Calculated properties

| crystal | space group | system | method | remark | result |
|---|---|---|---|---|---|
| InCu₃S₃ | R3̄ | - | DFT-LDA | - | density of states within about 0.4 eV of the Fermi level 0.208 states/eV per atom |
| TiTa7Al2C6 | P3m1 | -1% biaxial strain in the (0001) plane | GGA-PBEsol | - | density of states within about 0.4 eV of the Fermi level 0.246 states/eV per atom; energy relative to the unstrained cell 4.244 meV/atom; mean in-plane stress, positive in tension -5.273 GPa |
| Co₃Ni₂Si₁₀ | R3̄m | uniaxial [11̄00] strain of -2% | r2SCAN meta-GGA | - | density of states within about 0.4 eV of the Fermi level 0.209 states/eV per atom; energy relative to the unstrained cell 3.571 meV/atom; uniaxial stress, positive in tension -4.663 GPa |
| SrRuO3 | Pnma | - | WC | - | density of states within about 0.4 eV of the Fermi level 0.846 states/eV per atom |
| HfTiSe₃Te | P2₁/m | - | rev-vdW-DF2 | - | density of states within about 0.4 eV of the Fermi level 0.343 states/eV per atom |
| Y2Fe5Ni5 | Amm2 | +1% biaxial strain in the (001) plane | GGA-PBE | - | density of states within about 0.4 eV of the Fermi level 0.989 states/eV per atom; spin polarisation near the Fermi level -48.79 %; largest spin moment on one atom 2.463 μB; energy relative to the unstrained cell 1.965 meV/atom; mean in-plane stress, positive in tension 2.247 GPa |
| In₄Ga₂NSb₅ | P3m1 | - | GGA-PBEsol | - | density of states within about 0.4 eV of the Fermi level 0.146 states/eV per atom |
| HfTi4Se10 | P-3m1 | +1.2% biaxial strain in the (0001) plane | PW91 | - | density of states within about 0.4 eV of the Fermi level 0.292 states/eV per atom |
| PtMo₃Te₈ | Pmm2 | (010) biaxial strain, ε = -0.75% | DFT-LDA | - | density of states within about 0.4 eV of the Fermi level 0.378 states/eV per atom |
| lithium niobite (LiNbO₂) | P3m1 | - | GGA-PBE | - | density of states within about 0.4 eV of the Fermi level 0.270 states/eV per atom |
| HfNbTi₂O₈ | Pmmm | - | r2SCAN meta-GGA | doubtful | density of states within about 0.4 eV of the Fermi level 0.298 states/eV per atom; spin polarisation near the Fermi level 32.05 % |
| HfTeSe | P3̄m1 | shear strain of +1.5% between the [11̄00] and [112̄0] directions | PBE+D3(BJ) | - | density of states within about 0.4 eV of the Fermi level 0.236 states/eV per atom; energy relative to the unstrained cell 0.785 meV/atom; shear stress 0.627 GPa |
| Co₂PtNiGe₈ | C2/m | (001) biaxial strain, ε = -0.8% | GGA-PBEsol | - | density of states within about 0.4 eV of the Fermi level 0.327 states/eV per atom; energy relative to the unstrained cell 1.098 meV/atom; mean in-plane stress, positive in tension -1.389 GPa |
| Pd₂NI | P4₂ | - | GGA-PBE | - | density of states within about 0.4 eV of the Fermi level 0.707 states/eV per atom |
| InHgO | Cmme | - | PBE+D3 | - | density of states within about 0.4 eV of the Fermi level 0.354 states/eV per atom; highest zone-centre vibration of the computed cell 444.3 cm⁻¹ |
| SnCd3Zn2O6 | P3m1 | - | GGA-PBEsol | - | density of states within about 0.4 eV of the Fermi level 0.069 states/eV per atom |
| Pd4Au3Ag2Sn3 | P-3m1 | -2.4% biaxial strain in the (11-20) plane | GGA-PBEsol | - | density of states within about 0.4 eV of the Fermi level 0.384 states/eV per atom; energy relative to the unstrained cell 11.74 meV/atom; mean in-plane stress, positive in tension -4.929 GPa |
| La₂Ni₈ZnGa | P6̄m2 | - | DFT-LDA | - | density of states within about 0.4 eV of the Fermi level 0.684 states/eV per atom |
| NbW3S8 | Pmm2 | - | GFN1-xTB (tight binding) | - | density of states within about 0.4 eV of the Fermi level 0.307 states/eV per atom |
| Hg₄Sn₂S₅Te | P3m1 | - | r2SCAN meta-GGA | - | density of states within about 0.4 eV of the Fermi level 0.235 states/eV per atom |
| FeGa2Te4 | P-42m | - | PW91 | - | density of states within about 0.4 eV of the Fermi level 0.380 states/eV per atom; largest spin moment on one atom 2.943 μB |
| gallium antimonide (GaSb) | Cmcm | in the InSb lattice | r2SCAN+D3(BJ) | - | density of states within about 0.4 eV of the Fermi level 0.427 states/eV per atom |
| TaNb7N8 | Pmm2 | +4.5% uniaxial strain along [010], other dimensions held | GGA-PBEsol | - | density of states within about 0.4 eV of the Fermi level 0.194 states/eV per atom; energy relative to the unstrained cell 39.62 meV/atom; uniaxial stress, positive in tension 26.67 GPa |
| Ag9InGeBi | P3m1 | - | AM05 | - | density of states within about 0.4 eV of the Fermi level 0.310 states/eV per atom |